Calculated properties

* In$_{4}$MnS$_{8}$Zn (Cm, No. 8): r²SCAN+rVV10 and PBEsol+U elastic constant (C11) 58.8 GPa, elastic constant (C12) 22.5 GPa, elastic constant (C13) 23.9 GPa, elastic constant (C22) 97.9 GPa, elastic constant (C23) 43.3 GPa, elastic constant (C33) 94.7 GPa
* CaMnOSe (Cmc2$_{1}$, No. 36): r²SCAN and HSE06 elastic constant (C44) 23.5 GPa, elastic constant (C55) 25.3 GPa, elastic constant (C66) 39.6 GPa
* defect chalcopyrite HgAl2Se4 (I-4): r2SCAN elastic constant (C11) 55.8 GPa, elastic constant (C12) 25.0 GPa, elastic constant (C13) 32.2 GPa, elastic constant (C33) 56.4 GPa, elastic constant (C44) 30.2 GPa, elastic constant (C66) 27.0 GPa
* Ba$_{2}$O$_{5}$ScY (Cmc2$_{1}$, No. 36): r2SCAN elastic constant (C44) 52.2 GPa, elastic constant (C55) 29.8 GPa, elastic constant (C66) 58.0 GPa
* CuAlGeS4 (I-4): r2SCAN elastic constant (C16) -0.5 GPa
* PbReO4Cl (Pmn21): r2SCAN elastic constant (C11) 60.8 GPa, elastic constant (C12) 18.1 GPa, elastic constant (C13) 11.6 GPa, elastic constant (C22) 61.9 GPa, elastic constant (C23) 16.3 GPa, elastic constant (C33) 26.8 GPa
* MnPtSbO6 (Pc): r²SCAN+U and HSE06 elastic constant (C46) -16.2 GPa
* HfMgS$_{5}$Sr$_{2}$ (Cmc2$_{1}$, No. 36): r2SCAN elastic constant (C11) 113 GPa, elastic constant (C12) 23.0 GPa, elastic constant (C13) 24.6 GPa, elastic constant (C22) 69.4 GPa, elastic constant (C23) 28.7 GPa, elastic constant (C33) 49.9 GPa
* HgMg$_{2}$S$_{4}$Zn (I-42m, No. 121): r2SCAN elastic constant (C11) 82.2 GPa, elastic constant (C12) 56.4 GPa, elastic constant (C13) 54.7 GPa, elastic constant (C33) 77.2 GPa, elastic constant (C44) 31.6 GPa, elastic constant (C66) 33.3 GPa
* GaLaOS$_{2}$ (Pca2$_{1}$, No. 29): r2SCAN elastic constant (C44) 36.2 GPa, elastic constant (C55) 37.1 GPa, elastic constant (C66) 35.3 GPa
* MnTe$_{2}$Zn (P-4m2, No. 115): r²SCAN+rVV10 and PBEsol+U elastic constant (C11) 72.7 GPa, elastic constant (C12) 25.5 GPa, elastic constant (C13) 40.0 GPa, elastic constant (C33) 65.1 GPa, elastic constant (C44) 21.9 GPa, elastic constant (C66) 11.0 GPa
* KO$_{12}$P$_{4}$Pr (P2$_{1}$, No. 4): r2SCAN elastic constant (C46) -3.0 GPa
* LaNiO$_{6}$Te (C2, No. 5): r²SCAN+U and HSE06 elastic constant (C46) -25.3 GPa
* beta-GaHO$_{2}$: r2SCAN elastic constant (C11) 362 GPa, elastic constant (C12) 85.3 GPa, elastic constant (C13) 116 GPa, elastic constant (C22) 263 GPa, elastic constant (C23) 56.6 GPa, elastic constant (C33) 272 GPa
* GeMgO$_{12}$S$_{3}$ (R3c, No. 161): r2SCAN elastic constant (C11) 112 GPa, elastic constant (C12) 31.5 GPa, elastic constant (C13) 88.0 GPa, elastic constant (C33) 154 GPa, elastic constant (C44) 60.7 GPa, elastic constant (C14) -16.4 GPa
* CdMg$_{2}$S$_{3}$ (Fdd2, No. 43): r2SCAN elastic constant (C11) 93.0 GPa, elastic constant (C12) 33.9 GPa, elastic constant (C13) 52.8 GPa, elastic constant (C22) 93.1 GPa, elastic constant (C23) 52.7 GPa, elastic constant (C33) 74.4 GPa
* O$_{19}$Sr$_{8}$V$_{6}$ (C2, No. 5): r²SCAN+U and HSE06 elastic constant (C44) 71.1 GPa, elastic constant (C55) 80.4 GPa, elastic constant (C66) 70.5 GPa, elastic constant (C15) 1.0 GPa, elastic constant (C25) 3.5 GPa, elastic constant (C35) 1.1 GPa
* B$_{3}$Ba$_{3}$BrO$_{9}$Pb$_{2}$ (C222$_{1}$, No. 20): r2SCAN elastic constant (C11) 75.9 GPa, elastic constant (C12) 31.4 GPa, elastic constant (C13) 43.5 GPa, elastic constant (C22) 84.6 GPa, elastic constant (C23) 38.9 GPa, elastic constant (C33) 87.4 GPa
* S$_{5}$SnSr$_{4}$ (I4, No. 79): r²SCAN+rVV10 and r²SCAN elastic constant (C11) 113 GPa, elastic constant (C12) 28.0 GPa, elastic constant (C13) 17.1 GPa, elastic constant (C33) 119 GPa, elastic constant (C44) 21.1 GPa, elastic constant (C66) 33.8 GPa
* BaGaO$_{7}$ScZn$_{3}$ (P6$_{3}$mc, No. 186): r2SCAN elastic constant (C11) 199 GPa, elastic constant (C12) 134 GPa, elastic constant (C13) 90.7 GPa, elastic constant (C33) 219 GPa, elastic constant (C44) 45.7 GPa
* FeTa2S6 (Cm): r²SCAN+rVV10 and r²SCAN elastic constant (C46) 2.4 GPa
* Cr2VS4 (Cm): r²SCAN and HSE06 elastic constant (C46) 13.0 GPa
* La3YSc4O12 (Pm): r2SCAN elastic constant (C46) -3.6 GPa
* Mg$_{3}$O$_{4}$Zn (Cm, No. 8): r2SCAN elastic constant (C44) 49.3 GPa, elastic constant (C55) 44.2 GPa, elastic constant (C66) 52.5 GPa, elastic constant (C15) -17.2 GPa, elastic constant (C25) -3.7 GPa, elastic constant (C35) -3.3 GPa
* MnSeTe$_{4}$Zn$_{4}$ (I-4, No. 82): r²SCAN+rVV10 and PBEsol+U elastic constant (C11) 76.8 GPa, elastic constant (C12) 37.6 GPa, elastic constant (C13) 43.4 GPa, elastic constant (C33) 72.1 GPa, elastic constant (C44) 29.8 GPa, elastic constant (C66) 24.3 GPa
* AsMg$_{2}$N$_{3}$ (Cmc2$_{1}$, No. 36): r2SCAN elastic constant (C11) 266 GPa, elastic constant (C12) 102 GPa, elastic constant (C13) 95.4 GPa, elastic constant (C22) 250 GPa, elastic constant (C23) 95.6 GPa, elastic constant (C33) 190 GPa
* O$_{8}$SnV$_{3}$ (Cm, No. 8): r²SCAN+U and HSE06 elastic constant (C44) 45.7 GPa, elastic constant (C55) 41.7 GPa, elastic constant (C66) 40.8 GPa, elastic constant (C15) 0.7 GPa, elastic constant (C25) -0.7 GPa, elastic constant (C35) 6.2 GPa
* Ni2VO3(PO4) (Cm): r²SCAN+U and HSE06 elastic constant (C46) 3.4 GPa
* InIr$_{2}$SbTa$_{2}$ (I-42d, No. 122): r2SCAN elastic constant (C11) 292 GPa, elastic constant (C12) 146 GPa, elastic constant (C13) 147 GPa, elastic constant (C33) 291 GPa, elastic constant (C44) 84.9 GPa, elastic constant (C66) 85.6 GPa
* BiSSbTe$_{2}$ (R3m, No. 160): r²SCAN+rVV10 and r²SCAN elastic constant (C11) 82.5 GPa, elastic constant (C12) 21.1 GPa, elastic constant (C13) 17.4 GPa, elastic constant (C33) 32.3 GPa, elastic constant (C44) 14.8 GPa, elastic constant (C14) -7.7 GPa
* Ag$_{2}$SeTe$_{3}$Y$_{2}$ (Cm, No. 8): r²SCAN+rVV10 and r²SCAN elastic constant (C11) 99.1 GPa, elastic constant (C12) 17.0 GPa, elastic constant (C13) 37.7 GPa, elastic constant (C22) 93.3 GPa, elastic constant (C23) 42.7 GPa, elastic constant (C33) 68.6 GPa
* P$_{2}$S$_{3}$Se$_{3}$Sn (R3, No. 146): r²SCAN+rVV10 and r²SCAN elastic constant (C11) 80.0 GPa, elastic constant (C12) 18.6 GPa, elastic constant (C13) 2.4 GPa, elastic constant (C33) 30.4 GPa, elastic constant (C44) 6.8 GPa, elastic constant (C14) -0.4 GPa